First-principles data

* monoclinic Sb₄As₃Br₃ in #12: r2SCAN+D3(BJ)-ATM (remark: doubtful: it includes the strain energy of another functional's geometry) formation energy from the elements -0.2 eV/atom
* trigonal AlIn₂AsSb₂ in #156: PBE a-axis lattice constant 4.480 Å, cell length c 10.97 Å, volumetric mass density 5.005 g/cm3, average nearest-neighbour interatomic distance 2.688 Å, smallest interatomic separation 2.661 Å
* rock-salt TiC, molybdenum substitutional on titanium, 1 in 16: LDA DOS near EF (about ±0.4 eV) 0.233 states/eV per atom
* half-Heusler CoTiSb, neutral fluorine interstitial defect, 24-atom cell: PBE net spin magnetic moment per cell 1 Bohr magnetons, largest single-site spin moment (m_max) 0.576 Bohr magnetons